Computed values

1. Sc2Se3 in C2/m, No. 12: r2SCAN density of states effective mass for electrons 0.86 mₑ, effective DOS Nc (T = 300 K) 2e+19 cm⁻³, E_CB2 − E_CB1 0.53 eV, mh* 0.57 mₑ, mdh* 0.86 mₑ, 300 K effective density of valence-band states NV 2e+19 cm⁻³
2. Ca2IrPd3Ga4 in P-4m2, No. 115: r2SCAN principal EFG component Vzz at the Ca site -0.59 ×10²¹ V/m², Ca quadrupolar asymmetry parameter ηQ 0.58, Ca quadrupolar coupling constant CQ (absolute value) 0.584 MHz, maximum calcium nuclear quadrupole resonance (NQR) frequency 0.121 MHz
3. PtSBr2 in P-1: r²SCAN+rVV10 me* at 30° from [111] 0.32 mₑ, me* at 18° from [1−1−1] 1.1 mₑ, me* at 22° from [110] 8.2 mₑ
4. Ba2RuCuN in P4/mmm, No. 123: r²SCAN+rVV10 cell volume per atom 24.3 Å^3/atom
5. MgIr3Al2 in Cmmm, No. 65: r2SCAN volume-normalised absorption cross-section of a small spherical particle in water over 400–700 nm 17 μm²/μm³, volume-normalised absorption cross-section of a small spherical particle in water over 700–1350 nm 9.6 μm²/μm³
6. AgSnTeS4 in Imma, No. 74: r2SCAN CIE L* 68, CIELAB red-green coordinate a* -1, b* value -7, C*ab 7
7. FeAl2Se4 in I-4, No. 82: r2SCAN E_f -0.82 eV per atom
8. ZrCo2Ga3 in P6/mmm, No. 191: r2SCAN mean Bader atomic volume of zirconium 15.5 Å3, mean Bader atomic volume of cobalt 13.6 Å3, mean Bader atomic volume of gallium 14.4 Å3
9. ordered Mg1.5Zn0.5Pd3 in P2_1/m, No. 11: r2SCAN principal EFG component Vzz at the Zn site -1.18 ×10²¹ V/m², Zn quadrupolar asymmetry parameter ηQ 0.54, Zn quadrupolar coupling constant CQ (absolute value) 3.48 MHz, maximum zinc nuclear quadrupole resonance (NQR) frequency 0.994 MHz
10. SrMg2In in P4/nmm: r2SCAN interband ε2 at 3 eV 5.1, interband ε2 at 5 eV 2.4
11. LaScGaAl in F-43m, No. 216: r2SCAN mean Bader atomic volume of lanthanum 23.5 Å3, mean Bader atomic volume of scandium 13.8 Å3, mean Bader atomic volume of gallium 27.1 Å3, mean Bader atomic volume of aluminum 28.0 Å3
12. Rb2HgSiTe4 in I-42m, No. 121: r²SCAN+rVV10 band gap pressure coefficient -95.0 meV/GPa, calculated dE_g/d ln V 1.95 eV, calculated logarithmic volume derivative of the minimum direct bandgap 1.94 eV, incompressibility K 20.5 GPa
13. ScHf3Ru4 in Pmmm, No. 47: r2SCAN R at λ = 450 nm 44 %, R at λ = 550 nm 49 %, R at λ = 633 nm 54 %, R at λ = 650 nm 54 %
14. CaLaPd4Sn2 in P-6m2, No. 187: r2SCAN plasma frequency 5.30 eV, r.m.s. Fermi speed 6.48 ×10⁵ m/s, figure of merit ρ0λ 12.2 ×10⁻¹⁶ Ω m², minimum plasma frequency 4.24 eV, plasma frequency along the direction where it is highest 5.75 eV, product of bulk resistivity and mean free path (ρ0λ) along the optimal axis 10.6 ×10⁻¹⁶ Ω m²
15. NpAl3 in Pm-3m: r2SCAN N_6d(EF) of Np in states/(eV·Np atom) 0.44, N_5f(EF) of Np in states/(eV·Np atom) 0.82, N_3p(EF) of Al in states/(eV·Al atom) 0.17
16. Fe2GeP in P2_1/c, No. 14: r2SCAN stiffness coefficient c44 118 GPa, stiffness coefficient c55 122 GPa, stiffness coefficient c66 90.3 GPa, stiffness coefficient c15 4.4 GPa, stiffness coefficient c25 10.8 GPa, stiffness coefficient c35 1.1 GPa
17. Ca2Rh3Al in R-3m, No. 166: r2SCAN stiffness coefficient c11 193 GPa, stiffness coefficient c12 79.8 GPa, stiffness coefficient c13 73.9 GPa, stiffness coefficient c33 192 GPa, stiffness coefficient c44 34.4 GPa, stiffness coefficient c14 8.4 GPa
18. Na4Y3ScO8 in R-3m, No. 166: r2SCAN ab-plane effective electron mass 0.90 mₑ, effective mass of electrons along the crystallographic c axis 1.8 mₑ
19. C10H12N2O5 in P2_1, No. 4: r²SCAN+rVV10 energy separation between the two highest valence bands 0.00 eV
20. KYbBi in P4/nmm, No. 129: r²SCAN+rVV10 cell volume per atom 39.1 Å^3/atom
21. FeTiTe3 in P2_1/m, No. 11: r²SCAN with spin–orbit coupling orbital moment of Fe with magnetisation in the [−0.04 1 −0.11] direction 0.102 μB, orbital moment of Ti with magnetisation in the [−0.04 1 −0.11] direction 0.000 μB, orbital moment of Fe with magnetisation in the [1 −0.37 −0.38] direction 0.089 μB, orbital moment of Ti with magnetisation in the [1 −0.37 −0.38] direction -0.016 μB
22. TiPtCu in I4mm: r2SCAN Ti–Pt nearest-neighbor distance 2.65 angstrom, Pt–Cu nearest-neighbor distance 2.66 angstrom
23. Cs2CrI2Cl2 in Cmce, No. 64: r²SCAN+U+rVV10 shifted to the HSE06 gap refractive index for 589 nm light polarised parallel to the a-axis 1.88, refractive index n along [010] at λ = 589 nm 1.85, refractive index for 589 nm light polarised parallel to the c-axis 1.85
24. Mg4Mo3O12 in Pnma, No. 62: HSE06 largest sphere-integrated Mo moment magnitude 0.45 μB
25. CdZn2F6 in C2/m: r2SCAN electron effective mass me* along the b direction 0.46 mₑ, electron effective mass at 10° from the c axis 0.47 mₑ, conduction-band effective mass 10° off the bc-plane normal 0.51 mₑ
26. K2BaZn3F12 in R-3m: r2SCAN cell volume per atom 15.1 Å^3/atom
27. NH4(H3PO4)(H2PO4) in P2_1/c, No. 14: r²SCAN+rVV10 shifted to the HSE06 gap absorption threshold for vertical transitions at α = 1 μm⁻¹ 8.40 eV, calculated optical absorption onset relative to Eg 0.80 eV, absorption threshold for vertical transitions at α = 10 μm⁻¹ 9.32 eV, direct absorption coefficient at 589 nm 0.00 per μm, η_max of an ideal 0.5 μm thick solar cell (direct transitions only) 0.0 %
28. pre-perovskite PbTiO3 in I4/m, No. 87: r2SCAN ab-plane effective electron mass 2.1 mₑ, effective mass of electrons along the crystallographic c axis 0.68 mₑ
29. TlAl(SO4)2 in P-3m1, No. 164: r²SCAN shifted to the HSE06 gap refractive index in the long-wavelength limit 1.63, ε∞ 2.65, n(589 nm) 1.64, long-wavelength refractive-index anisotropy 0.011, birefringence (λ = 589 nm) 0.011, Abbe value 62
30. Rb3TlPu2Te6 in C2/m, No. 12: r²SCAN+rVV10 calculated E_gap 0.07 eV
31. CsSb(AsO4)2 in P-3: r2SCAN energy above hull (E_hull) 0.0 meV atom⁻¹, cohesive energy 4.18 eV per atom, mass density 4.33 g/cm^3, formation energy E_f calculated with spin–orbit coupling (SOC) -1.533 eV per atom
32. KBN2H6 in P2_1, No. 4: r²SCAN+rVV10 H 1s orbital occupancy per atom 0.7, band center ε_1s − E_VBM of occupied H states -4.35 eV